Simulation summary

NaMn2CrF8 [Cmmm] by r²SCAN+U -> absolute value of eQV_zz/h at the manganese nucleus 15.7 MHz, position of the highest-frequency peak in the manganese NQR spectrum 4.29 MHz, principal component of the electric field gradient at the chromium site 2.28 ×10²¹ V/m², asymmetry parameter of the electric field gradient at Cr 0.09, absolute value of eQV_zz/h at the chromium nucleus 8.29 MHz, position of the highest-frequency peak in the chromium NQR spectrum 4.15 MHz